Relaxed structures from a DFT study of Mg on Si's site at the Si core of the basal 90° Shockley partial in SiC (P63mc)

They can include metastable forms and reference structures, such as a clean host or a free molecule. Learned potentials proposed many of the starting structures, and made any amorphous part.

The defect in the dipole's cell (C448MgSi447, charge -1, net moment 1 μB), relaxed in r2SCAN:
896
Lattice="19.5304 -20.1947 -1.4829 17.7455 20.1947 1.5496 0 0 12.3107" pbc="T T T"
C 7.01 -2.98 -0.083
Si 5.331 -2.255 -0.098
C 19.11 -17.967 -0.011
Si 20.902 -17.347 -0.02
C 20.988 -15.451 0.001
C 15.696 -15.415 0.012
Si 17.467 -14.799 0.008
Si 22.777 -14.829 0.002
C 17.503 -12.902 0.023
C 22.816 -12.923 0.025
Si 15.739 -12.271 0.026
Si 21.042 -12.288 0.025
Si 26.389 -12.318 0.044
C 10.427 -10.411 0.028
C 15.737 -10.39 0.039
C 21.051 -10.392 0.039
C 26.397 -10.401 0.048
Si 13.963 -9.775 0.038
Si 19.271 -9.759 0.042
Si 24.616 -9.754 0.044
C 8.646 -7.951 0.006
Si 10.418 -7.356 0.039
C 31.795 -5.296 0.027
Si 6.932 -4.853 -0.031
C 33.722 -2.82 0.01
Si 31.953 -2.105 0.035
C 13.94 -7.896 0.052
C 19.248 -7.862 0.055
C 24.608 -7.84 0.053
C 29.968 -7.826 0.051
Si 15.695 -7.256 0.058
Si 21.019 -7.233 0.056
Si 26.391 -7.189 0.056
C 10.41 -5.507 0.061
C 15.642 -5.372 0.078
C 20.964 -5.341 0.068
C 26.366 -5.275 0.063
Si 12.137 -4.818 0.081
Si 17.39 -4.726 0.077
Si 22.733 -4.698 0.069
Si 28.159 -4.601 0.063
C 12.083 -2.932 0.126
C 17.277 -2.834 0.093
C 22.618 -2.804 0.082
C 28.114 -2.657 0.081
Si 15.481 -2.218 0.11
Si 20.793 -2.189 0.085
Si 26.197 -2.11 0.085
C 15.257 -0.332 0.136
C 20.578 -0.306 0.096
C 25.823 -0.251 0.073
C 32.286 -0.31 0.113
Si 18.773 0.322 0.101
Si 24.044 0.357 0.071
Si 10.319 -2.408 0.154
Si 13.43 0.279 0.188
Si 28.753 0.599 0.239
C 9.897 -0.574 0.451
C 8.31 -0.559 1.101
Si 7.888 -2.392 1.442
C 2.933 -0.319 1.425
Si 4.758 0.291 1.373
C 4.94 2.182 1.437
Si 6.778 2.766 1.441
Si 18.253 -17.332 1.532
C 23.66 -15.473 1.537
C 18.335 -15.437 1.545
Si 20.113 -14.813 1.543
Si 7.764 -7.351 1.539
C 7.777 -5.495 1.522
C 4.436 -2.877 1.453
Si 2.71 -2.214 1.46
Si 34.661 -2.175 1.543
C 34.906 -0.285 1.536
Si 36.689 0.333 1.53
Si 26.684 0.556 1.546
Si 33.371 2.885 1.549
C 6.822 4.675 1.495
C 12.205 9.778 1.55
Si 10.428 10.439 1.542
C 15.798 12.309 1.535
C 21.099 12.281 1.536
Si 17.581 12.933 1.532
Si 22.869 12.886 1.536
Si 12.233 12.99 1.526
C 17.64 14.824 1.514
C 22.907 14.762 1.514
Si 14.09 15.493 1.512
Si 19.43 15.453 1.507
C 19.552 17.349 1.479
Si 17.804 17.998 1.486
Si 14.84 -14.771 1.552
C 14.859 -12.885 1.564
C 20.154 -12.912 1.561
C 25.489 -12.948 1.577
Si 13.094 -12.263 1.567
Si 18.384 -12.282 1.564
Si 23.712 -12.298 1.568
C 13.089 -10.396 1.576
C 18.389 -10.391 1.578
C 23.724 -10.393 1.581
Si 11.313 -9.804 1.57
Si 16.614 -9.762 1.58
Si 21.941 -9.757 1.58
Si 27.29 -9.752 1.59
C 11.3 -7.942 1.578
C 16.587 -7.871 1.595
C 21.924 -7.853 1.593
C 27.292 -7.827 1.593
Si 13.052 -7.295 1.593
Si 18.35 -7.242 1.597
Si 23.703 -7.215 1.594
Si 29.078 -7.178 1.593
C 13.017 -5.421 1.616
C 18.292 -5.354 1.612
C 23.659 -5.316 1.605
C 29.09 -5.255 1.59
Si 9.54 -4.918 1.601
Si 14.75 -4.75 1.621
Si 20.051 -4.715 1.61
Si 25.439 -4.655 1.608
Si 30.924 -4.663 1.581
C 14.65 -2.857 1.648
C 19.933 -2.822 1.623
C 25.343 -2.755 1.628
C 30.998 -2.778 1.575
Si 18.126 -2.202 1.632
Si 23.491 -2.162 1.622
Si 29.224 -2.078 1.574
C 17.923 -0.316 1.643
C 23.253 -0.281 1.632
C 29.723 -0.229 1.558
Si 21.439 0.336 1.629
Si 31.494 0.376 1.554
C 10.512 2.085 1.646
C 15.942 2.202 1.636
C 21.263 2.226 1.61
C 31.602 2.284 1.561
C 26.439 2.404 1.596
Si 12.306 2.769 1.641
Si 17.706 2.837 1.619
Si 23.005 2.869 1.6
Si 28.175 3.046 1.575
C 12.239 4.672 1.598
C 17.619 4.725 1.596
C 22.931 4.753 1.586
C 28.185 4.887 1.577
Si 8.628 5.286 1.559
Si 14.023 5.332 1.595
Si 19.384 5.363 1.589
Si 24.678 5.416 1.577
Si 29.955 5.472 1.573
C 8.637 7.217 1.553
C 13.993 7.239 1.573
C 19.342 7.256 1.573
C 24.649 7.291 1.57
C 29.954 7.339 1.581
Si 12.205 7.866 1.567
Si 17.561 7.879 1.571
Si 22.874 7.888 1.57
Si 28.181 7.925 1.575
C 17.55 9.77 1.555
C 22.858 9.762 1.559
Si 15.776 10.409 1.551
Si 21.09 10.394 1.553
Si 26.397 10.38 1.566
C 9.556 -3.087 1.665
Si 12.866 -2.259 1.673
Si 16.11 0.309 1.665
C 12.579 -0.376 1.755
Si 10.706 0.185 1.889
Si 7.491 0.206 2.75
C 5.62 -0.361 2.883
Si 6.932 -4.853 3.046
C 7.01 -2.98 2.995
Si 5.33 -2.254 2.979
Si 2.076 0.32 2.977
C 7.687 2.104 2.97
C 2.246 2.213 2.997
Si 4.057 2.824 2.985
Si 5.931 5.33 3.036
Si 22.067 15.421 3.045
Si 16.772 15.469 3.05
C 16.892 17.363 3.03
C 19.112 -17.968 3.07
Si 20.904 -17.346 3.06
C 20.988 -15.451 3.079
C 15.696 -15.416 3.088
Si 17.467 -14.799 3.087
Si 22.778 -14.829 3.08
C 17.502 -12.903 3.101
C 22.816 -12.923 3.102
Si 15.738 -12.272 3.104
Si 21.042 -12.288 3.103
Si 26.389 -12.318 3.122
C 10.428 -10.411 3.107
C 15.737 -10.391 3.116
C 21.052 -10.391 3.117
C 26.398 -10.401 3.126
Si 13.964 -9.773 3.117
Si 19.272 -9.76 3.119
Si 24.618 -9.751 3.122
C 8.646 -7.952 3.084
C 13.94 -7.894 3.13
C 19.248 -7.862 3.133
C 24.613 -7.834 3.131
C 29.972 -7.832 3.132
Si 10.418 -7.356 3.117
Si 15.695 -7.256 3.136
Si 21.02 -7.232 3.133
Si 26.398 -7.182 3.133
C 10.41 -5.507 3.139
C 20.965 -5.34 3.146
C 26.383 -5.262 3.138
C 31.813 -5.325 3.119
Si 22.735 -4.695 3.145
Si 28.186 -4.586 3.126
C 33.743 -2.813 3.096
C 28.186 -2.615 3.117
Si 26.259 -2.076 3.149
Si 31.98 -2.142 3.099
C 32.291 -0.26 3.102
Si 34.069 0.347 3.079
Si 28.958 0.546 3.06
C 34.22 2.244 3.089
C 23.883 2.256 3.144
C 29.018 2.4 3.099
Si 9.545 2.692 3.137
Si 20.368 2.848 3.147
Si 25.586 2.964 3.138
Si 30.79 2.954 3.091
C 9.53 4.625 3.116
C 14.939 4.71 3.138
C 20.282 4.735 3.129
C 25.554 4.829 3.124
C 30.817 4.83 3.105
Si 11.322 5.296 3.128
Si 16.713 5.353 3.131
Si 22.039 5.376 3.124
Si 27.305 5.476 3.112
C 11.312 7.219 3.107
C 16.673 7.252 3.112
C 22 7.263 3.111
C 27.295 7.335 3.114
Si 9.531 7.864 3.093
Si 14.886 7.874 3.109
Si 20.223 7.881 3.109
Si 25.521 7.911 3.11
C 9.537 9.786 3.082
C 14.881 9.773 3.092
C 20.208 9.765 3.095
C 25.509 9.773 3.104
Si 13.103 10.421 3.085
Si 18.438 10.404 3.091
Si 23.737 10.384 3.096
C 13.121 12.334 3.069
C 18.456 12.298 3.074
C 23.737 12.258 3.08
Si 14.916 12.949 3.07
Si 20.232 12.918 3.071
C 14.97 14.84 3.055
C 20.287 14.806 3.05
C 15.642 -5.372 3.155
Si 12.136 -4.818 3.159
Si 17.39 -4.726 3.154
C 12.082 -2.932 3.203
C 17.275 -2.834 3.17
C 22.62 -2.801 3.157
Si 10.318 -2.408 3.232
Si 15.48 -2.218 3.187
Si 20.796 -2.19 3.16
C 15.256 -0.333 3.213
C 20.591 -0.306 3.166
C 25.97 -0.205 3.178
Si 18.78 0.322 3.174
Si 24.114 0.372 3.163
C 13.248 2.171 3.191
C 18.613 2.214 3.158
Si 15.023 2.818 3.171
Si 13.429 0.279 3.266
C 9.897 -0.574 3.529
C 8.309 -0.559 4.179
C 4.436 -2.877 4.531
Si 7.888 -2.392 4.52
Si 2.71 -2.214 4.54
C 2.936 -0.319 4.506
Si 4.759 0.291 4.452
C 4.941 2.182 4.515
Si 6.779 2.766 4.519
Si 18.248 -17.333 4.612
C 23.66 -15.473 4.615
C 18.333 -15.438 4.623
Si 14.838 -14.772 4.63
Si 20.112 -14.813 4.621
C 14.859 -12.886 4.64
C 20.153 -12.912 4.638
Si 13.094 -12.264 4.641
Si 18.384 -12.282 4.642
Si 23.712 -12.298 4.645
Si 11.313 -9.804 4.649
Si 7.764 -7.351 4.616
C 7.777 -5.495 4.6
C 31.012 -2.769 4.643
Si 34.671 -2.181 4.634
Si 29.233 -2.06 4.632
C 34.903 -0.29 4.624
C 29.718 -0.209 4.561
Si 36.695 0.333 4.613
Si 31.478 0.393 4.604
C 31.6 2.288 4.628
Si 33.374 2.887 4.628
Si 28.174 3.03 4.643
C 6.823 4.675 4.573
C 28.185 4.878 4.642
Si 8.628 5.286 4.637
Si 29.956 5.46 4.643
C 8.637 7.217 4.631
Si 12.206 7.865 4.644
Si 17.561 7.879 4.648
Si 22.871 7.892 4.648
C 12.207 9.777 4.628
C 17.551 9.77 4.633
C 22.856 9.764 4.637
Si 10.43 10.436 4.621
Si 15.775 10.409 4.629
Si 21.088 10.396 4.631
Si 26.396 10.379 4.644
C 15.797 12.31 4.613
C 21.098 12.282 4.614
Si 17.581 12.933 4.609
Si 22.869 12.886 4.614
Si 12.242 12.974 4.612
C 17.641 14.824 4.592
C 22.906 14.762 4.592
Si 14.099 15.488 4.594
Si 19.43 15.452 4.585
C 19.554 17.348 4.557
Si 17.807 17.998 4.564
C 18.018 19.892 4.55
C 25.489 -12.948 4.654
C 13.089 -10.397 4.651
C 18.389 -10.391 4.655
C 23.724 -10.392 4.657
Si 16.613 -9.762 4.658
Si 21.941 -9.756 4.658
Si 27.291 -9.751 4.667
C 11.3 -7.942 4.656
C 16.587 -7.871 4.672
C 21.926 -7.851 4.67
C 27.295 -7.824 4.67
Si 13.052 -7.296 4.671
Si 18.35 -7.242 4.674
Si 23.706 -7.211 4.671
Si 29.08 -7.176 4.669
C 13.017 -5.421 4.694
C 18.292 -5.354 4.689
C 23.665 -5.311 4.679
C 29.095 -5.245 4.663
Si 9.54 -4.918 4.679
Si 14.75 -4.75 4.699
Si 20.051 -4.714 4.687
Si 30.93 -4.663 4.657
Si 25.447 -4.644 4.677
C 9.556 -3.087 4.742
C 14.65 -2.857 4.726
C 19.931 -2.822 4.696
C 25.362 -2.739 4.684
Si 18.125 -2.202 4.707
Si 23.5 -2.159 4.69
C 17.924 -0.316 4.715
C 23.263 -0.279 4.699
Si 16.11 0.309 4.74
Si 21.444 0.337 4.698
C 10.512 2.085 4.723
C 15.943 2.202 4.712
C 21.259 2.227 4.687
C 26.441 2.392 4.683
Si 12.306 2.769 4.718
Si 17.707 2.837 4.696
Si 22.999 2.871 4.681
C 12.239 4.672 4.676
C 17.62 4.725 4.673
C 22.928 4.756 4.665
Si 14.023 5.332 4.672
Si 19.386 5.363 4.666
Si 24.669 5.43 4.659
C 13.994 7.239 4.651
C 19.343 7.256 4.65
C 24.644 7.3 4.651
C 29.956 7.33 4.652
Si 28.182 7.926 4.652
Si 12.866 -2.259 4.751
C 12.578 -0.376 4.832
Si 26.696 0.545 4.827
Si 10.706 0.185 4.966
Si 7.491 0.206 5.829
C 5.621 -0.361 5.962
Si 28.852 0.548 5.998
C 7.687 2.104 6.048
C 19.106 -17.968 6.149
Si 20.899 -17.347 6.138
Si 6.932 -4.853 6.124
C 7.01 -2.98 6.073
Si 5.331 -2.255 6.058
C 32.258 -0.258 6.129
Si 2.075 0.32 6.057
C 2.245 2.212 6.076
Si 4.056 2.824 6.064
Si 5.931 5.33 6.114
Si 20.231 12.918 6.149
C 14.973 14.841 6.138
C 20.286 14.806 6.129
Si 22.066 15.421 6.123
Si 16.775 15.468 6.13
C 16.898 17.362 6.112
C 20.987 -15.451 6.156
C 15.692 -15.417 6.165
Si 17.464 -14.801 6.166
Si 22.776 -14.83 6.157
C 17.501 -12.903 6.178
C 22.816 -12.923 6.179
Si 15.738 -12.272 6.182
Si 21.042 -12.288 6.18
Si 26.389 -12.318 6.2
C 10.427 -10.412 6.185
C 15.737 -10.39 6.193
C 21.051 -10.391 6.193
C 26.398 -10.401 6.203
Si 13.963 -9.776 6.195
Si 19.272 -9.759 6.196
Si 24.618 -9.752 6.199
C 8.646 -7.951 6.161
C 13.94 -7.896 6.208
C 19.248 -7.862 6.209
C 24.612 -7.835 6.207
C 29.972 -7.832 6.208
Si 10.418 -7.356 6.194
Si 15.695 -7.257 6.214
Si 21.02 -7.232 6.21
Si 26.397 -7.183 6.208
C 10.41 -5.507 6.217
C 15.642 -5.372 6.233
C 20.964 -5.34 6.221
C 26.379 -5.263 6.211
C 31.811 -5.323 6.199
Si 12.137 -4.818 6.237
Si 17.39 -4.726 6.231
Si 22.734 -4.695 6.219
Si 28.178 -4.583 6.196
C 17.276 -2.834 6.247
C 22.617 -2.801 6.223
C 33.735 -2.81 6.179
C 28.168 -2.608 6.176
Si 20.793 -2.189 6.232
Si 26.227 -2.08 6.232
Si 31.969 -2.141 6.177
C 20.585 -0.304 6.235
Si 18.777 0.322 6.247
Si 34.05 0.348 6.162
C 18.611 2.214 6.236
C 34.214 2.244 6.165
C 23.871 2.256 6.225
C 29.018 2.401 6.163
Si 9.546 2.692 6.215
Si 15.023 2.818 6.248
Si 20.365 2.848 6.225
Si 25.573 2.973 6.213
Si 30.781 2.951 6.172
C 9.53 4.625 6.194
C 14.939 4.71 6.216
C 20.282 4.735 6.208
C 25.549 4.834 6.198
C 30.816 4.828 6.176
Si 11.322 5.297 6.206
Si 16.714 5.353 6.209
Si 22.038 5.377 6.203
Si 27.304 5.471 6.184
C 11.312 7.22 6.185
C 16.674 7.251 6.19
C 21.999 7.264 6.19
C 27.296 7.331 6.188
Si 9.531 7.864 6.171
Si 14.887 7.873 6.187
Si 20.223 7.881 6.187
Si 25.521 7.91 6.19
C 9.537 9.784 6.16
C 14.883 9.771 6.171
C 20.207 9.765 6.173
C 25.51 9.772 6.183
Si 13.105 10.417 6.166
Si 18.437 10.404 6.169
Si 23.737 10.384 6.174
C 13.126 12.326 6.154
C 18.455 12.299 6.152
C 23.737 12.257 6.157
Si 14.918 12.947 6.151
C 12.082 -2.932 6.281
Si 10.319 -2.408 6.309
Si 15.481 -2.218 6.265
C 15.257 -0.333 6.289
C 25.846 -0.224 6.316
Si 13.429 0.279 6.343
Si 24.057 0.365 6.263
C 13.248 2.171 6.268
C 9.898 -0.574 6.606
C 8.31 -0.559 7.257
Si 4.758 0.291 7.531
C 4.436 -2.877 7.609
Si 7.889 -2.392 7.598
Si 2.71 -2.214 7.618
C 2.934 -0.319 7.585
C 29.618 -0.21 7.59
C 4.941 2.182 7.593
Si 6.778 2.766 7.597
C 19.553 17.348 7.637
Si 17.806 17.998 7.648
C 18.015 19.892 7.632
Si 18.232 -17.336 7.69
C 23.659 -15.473 7.692
C 18.331 -15.438 7.701
Si 14.836 -14.769 7.709
Si 20.109 -14.814 7.698
C 14.859 -12.883 7.717
C 20.153 -12.912 7.715
C 25.489 -12.948 7.731
Si 13.093 -12.27 7.719
Si 18.385 -12.279 7.719
Si 23.712 -12.299 7.723
C 13.088 -10.4 7.73
C 18.389 -10.389 7.731
C 23.723 -10.393 7.734
Si 11.313 -9.805 7.726
Si 16.613 -9.762 7.735
Si 21.94 -9.758 7.735
Si 27.289 -9.752 7.744
C 11.3 -7.943 7.734
C 16.586 -7.871 7.749
C 21.923 -7.854 7.747
C 27.291 -7.827 7.746
Si 7.765 -7.351 7.694
Si 13.052 -7.296 7.748
Si 23.701 -7.217 7.748
Si 29.076 -7.176 7.743
C 7.778 -5.495 7.678
C 29.084 -5.252 7.735
Si 30.916 -4.657 7.732
C 30.979 -2.771 7.71
Si 34.654 -2.173 7.723
Si 29.199 -2.069 7.698
C 34.887 -0.284 7.704
Si 36.679 0.333 7.692
Si 31.427 0.38 7.661
C 31.589 2.283 7.697
C 26.426 2.402 7.748
Si 33.361 2.881 7.709
Si 28.173 3.03 7.705
C 6.822 4.674 7.651
C 22.927 4.756 7.746
C 28.183 4.876 7.714
Si 8.628 5.286 7.715
Si 14.023 5.332 7.75
Si 19.384 5.363 7.744
Si 24.674 5.42 7.743
Si 29.953 5.466 7.714
C 8.637 7.217 7.709
C 13.994 7.239 7.729
C 19.342 7.256 7.728
C 24.647 7.293 7.733
C 29.953 7.335 7.723
Si 12.206 7.865 7.723
Si 17.56 7.879 7.726
Si 22.873 7.889 7.728
Si 28.181 7.923 7.729
C 12.207 9.778 7.708
C 17.55 9.77 7.711
C 22.857 9.762 7.715
Si 10.429 10.436 7.699
Si 15.775 10.409 7.707
Si 21.089 10.395 7.709
Si 26.397 10.38 7.722
C 15.797 12.31 7.693
C 21.098 12.281 7.691
Si 17.581 12.934 7.689
Si 22.869 12.886 7.692
Si 12.241 12.975 7.691
C 17.64 14.825 7.673
C 22.906 14.762 7.67
Si 14.096 15.49 7.677
Si 19.43 15.453 7.664
Si 18.35 -7.242 7.751
C 13.017 -5.422 7.771
C 18.292 -5.353 7.766
C 23.655 -5.32 7.755
Si 9.54 -4.918 7.757
Si 14.75 -4.75 7.776
Si 20.051 -4.714 7.763
Si 25.433 -4.661 7.75
C 9.556 -3.087 7.82
C 14.651 -2.857 7.803
C 19.933 -2.821 7.773
C 25.326 -2.767 7.751
Si 12.867 -2.259 7.829
Si 18.125 -2.201 7.784
Si 23.475 -2.163 7.765
C 17.922 -0.316 7.791
C 23.202 -0.285 7.785
Si 16.109 0.309 7.817
Si 21.413 0.335 7.78
C 10.512 2.085 7.801
C 15.942 2.202 7.79
C 21.254 2.227 7.768
Si 12.306 2.769 7.796
Si 17.705 2.837 7.773
Si 22.995 2.872 7.763
C 12.24 4.672 7.754
C 17.618 4.725 7.751
C 12.579 -0.376 7.91
Si 26.59 0.55 7.896
Si 10.706 0.185 8.044
Si 7.491 0.206 8.906
C 5.622 -0.361 9.039
Si 28.71 0.584 8.995
Si 5.331 -2.255 9.135
C 32.236 -0.306 9.106
Si 2.069 0.32 9.134
C 7.687 2.104 9.125
Si 4.054 2.824 9.141
C 19.101 -17.969 9.223
Si 20.896 -17.348 9.214
C 20.986 -15.452 9.233
C 15.709 -15.391 9.245
Si 17.468 -14.789 9.243
Si 22.775 -14.83 9.235
C 8.646 -7.952 9.239
Si 6.932 -4.853 9.202
C 7.011 -2.98 9.15
C 28.105 -2.653 9.226
Si 31.936 -2.103 9.236
Si 33.975 0.345 9.236
C 2.243 2.212 9.153
C 34.197 2.245 9.245
C 29.021 2.396 9.229
C 30.807 4.846 9.238
Si 5.93 5.33 9.191
Si 9.531 7.864 9.249
C 9.536 9.786 9.238
C 14.881 9.773 9.249
Si 13.103 10.422 9.246
Si 18.438 10.404 9.247
C 13.121 12.335 9.237
C 18.456 12.298 9.23
C 23.738 12.256 9.235
Si 20.232 12.918 9.227
Si 14.916 12.95 9.231
C 14.968 14.842 9.219
C 20.287 14.806 9.207
Si 22.067 15.421 9.201
Si 16.77 15.47 9.21
C 16.887 17.365 9.192
C 17.508 -12.894 9.256
C 22.816 -12.924 9.257
Si 15.74 -12.272 9.259
Si 21.041 -12.289 9.257
Si 26.389 -12.318 9.277
C 10.428 -10.415 9.262
C 15.737 -10.39 9.271
C 21.051 -10.392 9.271
C 26.397 -10.401 9.281
Si 13.963 -9.776 9.271
Si 19.271 -9.76 9.274
Si 24.615 -9.754 9.277
C 13.94 -7.896 9.285
C 19.247 -7.862 9.287
C 24.607 -7.84 9.285
C 29.967 -7.825 9.287
Si 10.419 -7.356 9.272
Si 15.695 -7.256 9.291
Si 21.018 -7.234 9.288
Si 26.39 -7.19 9.286
C 10.41 -5.507 9.294
C 15.643 -5.372 9.311
C 20.962 -5.342 9.3
C 26.364 -5.277 9.288
C 31.791 -5.292 9.287
Si 12.137 -4.818 9.314
Si 17.391 -4.726 9.309
Si 22.731 -4.7 9.298
Si 28.156 -4.599 9.263
C 17.277 -2.833 9.325
C 22.612 -2.806 9.307
C 33.712 -2.815 9.263
Si 15.482 -2.217 9.343
Si 20.788 -2.189 9.313
Si 26.184 -2.114 9.285
C 20.566 -0.305 9.319
Si 18.768 0.322 9.329
Si 24.012 0.357 9.333
C 13.248 2.171 9.346
C 18.607 2.214 9.314
C 23.874 2.252 9.306
Si 9.546 2.691 9.293
Si 15.023 2.818 9.326
Si 20.361 2.849 9.304
Si 25.592 2.944 9.301
Si 30.793 2.961 9.257
C 9.53 4.625 9.272
C 14.939 4.71 9.294
C 20.279 4.735 9.286
C 25.557 4.813 9.288
Si 11.322 5.296 9.284
Si 16.713 5.353 9.287
Si 22.036 5.378 9.282
Si 27.313 5.455 9.267
C 11.312 7.219 9.263
C 16.673 7.251 9.268
C 21.998 7.264 9.268
C 27.299 7.32 9.269
Si 14.885 7.874 9.265
Si 20.222 7.881 9.265
Si 25.525 7.907 9.268
C 20.208 9.765 9.25
C 25.512 9.769 9.261
Si 23.739 10.382 9.252
C 12.083 -2.932 9.359
Si 10.319 -2.408 9.387
C 15.258 -0.332 9.368
C 25.774 -0.259 9.354
Si 13.43 0.279 9.421
C 9.898 -0.574 9.684
C 8.31 -0.559 10.335
Si 4.758 0.291 10.607
C 4.436 -2.877 10.686
Si 7.889 -2.392 10.675
Si 2.71 -2.214 10.694
C 2.934 -0.319 10.66
C 4.94 2.182 10.67
Si 6.778 2.766 10.674
C 6.822 4.674 10.728
C 17.64 14.824 10.749
C 22.907 14.762 10.747
Si 19.43 15.453 10.741
C 19.551 17.349 10.714
Si 17.803 17.998 10.724
C 18.007 19.892 10.708
Si 18.237 -17.335 10.764
C 23.659 -15.473 10.77
C 18.333 -15.437 10.778
Si 14.839 -14.766 10.784
Si 20.111 -14.814 10.777
C 14.861 -12.881 10.798
C 20.154 -12.912 10.794
C 25.489 -12.948 10.809
Si 13.093 -12.268 10.799
Si 18.386 -12.279 10.797
Si 23.712 -12.299 10.801
C 13.088 -10.4 10.807
C 18.389 -10.389 10.812
C 23.723 -10.394 10.813
Si 11.313 -9.805 10.803
Si 16.613 -9.762 10.813
Si 21.939 -9.759 10.813
Si 27.289 -9.751 10.823
C 11.3 -7.942 10.811
C 16.586 -7.871 10.828
C 21.922 -7.855 10.825
C 27.289 -7.825 10.825
Si 7.765 -7.351 10.771
Si 13.052 -7.296 10.826
Si 18.35 -7.242 10.829
Si 23.7 -7.218 10.826
Si 29.072 -7.168 10.824
C 7.778 -5.495 10.755
C 13.017 -5.421 10.849
C 18.292 -5.354 10.845
C 23.654 -5.321 10.836
C 29.066 -5.234 10.818
Si 9.54 -4.918 10.834
Si 20.051 -4.715 10.843
Si 25.434 -4.665 10.834
Si 30.877 -4.596 10.812
C 25.334 -2.768 10.844
C 30.887 -2.638 10.8
Si 23.474 -2.166 10.849
Si 34.65 -2.178 10.787
Si 28.96 -2.051 10.804
C 34.862 -0.289 10.768
C 28.587 -0.168 10.785
Si 36.664 0.333 10.762
Si 26.641 0.401 10.848
Mg 31.214 0.389 10.782
C 21.251 2.226 10.844
C 26.487 2.293 10.825
C 31.592 2.448 10.789
Si 22.993 2.871 10.837
Si 33.341 2.904 10.786
Si 28.201 2.987 10.797
C 12.239 4.672 10.831
C 17.618 4.725 10.829
C 22.926 4.756 10.821
C 28.19 4.845 10.801
Si 8.628 5.286 10.793
Si 14.023 5.332 10.828
Si 19.384 5.363 10.823
Si 24.672 5.422 10.816
Si 29.961 5.449 10.799
C 8.637 7.217 10.786
C 13.993 7.239 10.807
C 19.341 7.256 10.806
C 24.646 7.294 10.807
C 29.955 7.324 10.808
Si 12.205 7.866 10.8
Si 17.56 7.879 10.804
Si 22.873 7.89 10.804
Si 28.184 7.92 10.807
C 12.205 9.778 10.785
C 17.55 9.77 10.788
C 22.857 9.762 10.792
Si 10.428 10.44 10.777
Si 15.776 10.409 10.785
Si 21.089 10.395 10.787
Si 26.398 10.378 10.799
C 15.798 12.309 10.769
C 21.099 12.281 10.769
Si 17.581 12.934 10.766
Si 22.87 12.885 10.769
Si 12.232 12.992 10.775
Si 14.086 15.497 10.757
Si 14.751 -4.75 10.854
C 9.557 -3.087 10.898
C 14.651 -2.857 10.881
C 19.933 -2.821 10.855
Si 12.867 -2.259 10.906
Si 18.126 -2.201 10.864
C 17.922 -0.316 10.875
C 23.186 -0.29 10.863
Si 16.109 0.309 10.897
Si 21.406 0.333 10.86
C 10.512 2.085 10.879
C 15.941 2.202 10.869
Si 12.306 2.769 10.874
Si 17.705 2.837 10.853
C 12.58 -0.376 10.988
Si 10.706 0.185 11.122
Si 7.491 0.206 11.983
C 5.621 -0.361 12.116
Si 2.069 0.32 12.207
C 7.687 2.104 12.203
C 2.243 2.212 12.229
Si 4.054 2.824 12.217
Si 34.005 0.343 12.311
C 34.206 2.246 12.318
Si 30.801 2.97 12.322
C 9.53 4.625 12.349
C 25.56 4.809 12.343
Si 5.93 5.33 12.269
Si 27.313 5.458 12.34
C 11.312 7.219 12.34
C 16.673 7.251 12.346
C 21.999 7.263 12.345
C 27.299 7.322 12.344
Si 9.531 7.865 12.326
Si 14.885 7.874 12.343
Si 20.223 7.881 12.343
Si 25.525 7.907 12.343
C 9.535 9.786 12.315
C 14.881 9.773 12.326
C 20.208 9.765 12.328
C 25.512 9.77 12.338
Si 13.103 10.421 12.321
Si 18.438 10.403 12.324
Si 23.739 10.382 12.329
C 13.122 12.333 12.308
C 18.456 12.298 12.307
C 23.738 12.256 12.313
Si 14.917 12.948 12.305
Si 20.232 12.918 12.304
C 14.969 14.837 12.291
C 20.287 14.806 12.284
Si 22.067 15.421 12.278
Si 16.769 15.47 12.285
C 16.886 17.365 12.265
C 13.248 2.171 12.424
C 18.61 2.214 12.394
C 23.882 2.25 12.368
C 29.029 2.414 12.359
Si 9.546 2.691 12.37
Si 15.022 2.818 12.404
Si 20.364 2.848 12.382
Si 25.599 2.939 12.355
C 14.938 4.71 12.372
C 20.281 4.735 12.364
C 30.81 4.851 12.358
Si 11.322 5.296 12.361
Si 16.713 5.353 12.365
Si 22.037 5.377 12.358
C 18.008 19.892 13.777
